We ran rev-vdW-DF2 on the reaction Ir(EtCp)(chd)* → Ir(EtCp)* + chd* on Ir(111) precovered with 3.7 NH per nm² (1.61 nm² cell, chd: 1,3-cyclohexadiene) (remark: this method missed its lab check on clean surfaces' barriers; the layer has a lower arrangement that the search missed; the search may have missed a lower arrangement of the layer; the clean surface's value is doubtful; DFT didn't follow the whole path; it binds differently on the clean surface) and found that its energy of the transition state less that on the clean surface, both relative to the gas is 1.31 eV.
When the reaction CH3CH2OH* → CH3CHOH* + H* on Rh(111) precovered with 1.9 (MeCp) per nm² (1.57 nm² cell) is calculated with optB88-vdW//rev-vdW-DF2 (remark: the same calculation in rev-vdW-DF2 missed its lab check on clean surfaces' barriers; it binds differently on the clean surface; the clean surface's cell may differ in width), the energy of the transition state less that on the clean surface, both relative to the gas is 0.07 eV.
When the reaction MoBr4* → MoBr3* + Br* on Mo(110) precovered with 10.7 H per nm² (1.12 nm² cell) is calculated with optB88-vdW//rev-vdW-DF2 (remark: the same calculation in rev-vdW-DF2 missed its lab check on clean surfaces' barriers; the clean surface's value is doubtful), the energy of the transition state less that on the clean surface, both relative to the gas is 2.02 eV.
When the reaction Ru(acac)2(CO)2* → Ru(acac)(CO)2* + acac* on Al-terminated RuAl(100) precovered with 11.2 H per nm² (1.61 nm² cell, acac: acetylacetonate) is calculated with optB88-vdW//rev-vdW-DF2 (remark: the same calculation in rev-vdW-DF2 missed its lab check on clean surfaces' barriers; the clean surface was searched harder than the layer; the saddle is mainly another motion than the bond's breaking; it binds differently on the clean surface), the energy of the transition state less that on the clean surface, both relative to the gas is -1.07 eV.
We ran RPBE//rev-vdW-DF2 on the reaction Ta(CH3)3Cl2* → Ta(CH3)3Cl* + Cl* on Al-terminated Al3Ta(110) precovered with 17.2 Al per nm² (1.4 nm² cell) (remark: it binds differently on the clean surface) and found that its energy of the transition state less that on the clean surface, both relative to the gas is 0.18 eV.
When the reaction WBr5* → WBr4* + Br* on Si-terminated tetragonal WSi2(112) precovered with 5.6 I per nm² (1.24 nm² cell) is calculated with rev-vdW-DF2 (remark: this method missed its lab check on clean surfaces' barriers; the layer has a lower arrangement that the search missed; the surface itself rearranges; the layer rearranges into a higher form than its reference, and a lower one may exist; may include a further rebuilding of the surface; it binds differently on the clean surface), the energy of the transition state less that on the clean surface, both relative to the gas is 3.16 eV.
When (CH3)2NNH2* → CH3N(CH2)NH2* + H* on Ru(0001) at a MeCp precoverage of 1.9 nm⁻² (surface cell area 1.59 nm²) is calculated with rev-vdW-DF2 (remark: this method missed its lab check on clean surfaces' barriers; the clean surface's cell may differ in width), the energy of the transition state less that on the clean surface, both relative to the gas is 0.56 eV.
We ran RPBE//rev-vdW-DF2 on the reaction SiCl4* → SiCl3* + Cl* on Ni-terminated δ-Ni2Si(100) (axes b < a < c) precovered with 2.9 PF3 per nm² (1.05 nm² cell) (remark: the layer rearranges into a higher form than its reference, and a lower one may exist; the saddle is mainly another motion than the bond's breaking; the clean surface's value is doubtful) and found that its energy of the transition state less that on the clean surface, both relative to the gas is 0.80 eV.
When the reaction MoO2Br2* + H* → MoO2Br* + HBr* on Si-terminated tetragonal MoSi2(112) precovered with 7.3 H per nm² (1.24 nm² cell) is calculated with r2SCAN+rVV10//rev-vdW-DF2 (remark: the same calculation in rev-vdW-DF2 missed its lab check on clean surfaces' barriers; the surface itself rearranges; the layer rearranges into a higher form than its reference, and a lower one may exist; the clean surface's value is doubtful), the energy of the transition state less that on the clean surface, both relative to the gas is 0.41 eV.
We ran r2SCAN+rVV10//rev-vdW-DF2 on the reaction Si2H6* → 2 SiH3* on Ni/Si-terminated NiSi(111) precovered with 1.3 iPr-amd per nm² (1.54 nm² cell, iPr-amd: N,N'-diisopropylacetamidinate) (remark: the same calculation in rev-vdW-DF2 missed its lab check on clean surfaces' barriers; it binds differently on the clean surface; the clean surface's cell may differ in width) and found that its energy of the transition state less that on the clean surface, both relative to the gas is 0.03 eV.
We ran RPBE//rev-vdW-DF2 on the reaction Cu(hfac)(vtms)* → Cu(CF3C(O)CC(CF3)O)(vtms)* + H* on Al-terminated θ-CuAl2(001) precovered with 5.5 C2H5 per nm² (1.83 nm² cell, hfac: hexafluoroacetylacetonate, vtms: vinyltrimethylsilane, SiC5H12) (remark: the surface itself rearranges; the layer rearranges into a higher form than its reference, and a lower one may exist; it binds differently on the clean surface) and found that its energy of the transition state less that on the clean surface, both relative to the gas is 5.69 eV.
When the reaction SiH3CH3* → SiH2CH3* + H* on Si-terminated NbSi2(10-12) precovered with 3.9 N(CH3)2 per nm² (1.53 nm² cell) is calculated with r2SCAN+rVV10//rev-vdW-DF2 (remark: the same calculation in rev-vdW-DF2 missed its lab check on clean surfaces' barriers; the layer rearranges into a higher form than its reference, and a lower one may exist; it binds differently on the clean surface), the energy of the transition state less that on the clean surface, both relative to the gas is 0.76 eV.
We ran RPBE//rev-vdW-DF2 on the reaction SiH3CH3* → CH3* + SiH3* on Si-terminated C54-TiSi2(111) precovered with 1.7 C6H6 per nm² (surface cell area 1.82 nm²) (remark: it binds differently on the clean surface; the clean surface's cell may differ in width) and found that its energy of the transition state less that on the clean surface, both relative to the gas is 0.01 eV.
We ran RPBE//rev-vdW-DF2 on the reaction Co(iPr-dad)2* → Co(iPr-dad)* + iPr-dad* on Si-terminated CoSi2(111) precovered with 5.4 Cl per nm² (1.49 nm² cell, iPr-dad: 1,4-diisopropyl-1,4-diazabutadiene) (remark: DFT didn't follow the whole path; it binds differently on the clean surface) and found that its energy of the transition state less that on the clean surface, both relative to the gas is 1.09 eV.
We ran r2SCAN+rVV10//rev-vdW-DF2 on the reaction Ni(CH2CHCH2)(Cp)* → Ni(cyclo[CCHCHCHCH])(CH2CHCH2)* + H* on Al/Ni-terminated NiAl(110) precovered with 22.4 Ni per nm² (surface cell area 0.94 nm²) (remark: the same calculation in rev-vdW-DF2 missed its lab check on clean surfaces' barriers; the barrier may be too high, as the path starts above the reactants' lowest state; may include the slab's own magnetism; only an estimate, as no saddle converged; it binds differently on the clean surface) and found that its energy of the transition state less that on the clean surface, both relative to the gas is -2.51 eV.
When the reaction H2* → 2 H* on Si-terminated IrSi(011) (axes b < a < c) precovered with 12.7 H per nm² (surface cell area 1.57 nm²) is calculated with optB88-vdW//rev-vdW-DF2 (remark: the same calculation in rev-vdW-DF2 missed its lab check on clean surfaces' barriers; DFT didn't follow the whole path; the clean surface's value is doubtful), the energy of the transition state less that on the clean surface, both relative to the gas is -0.25 eV.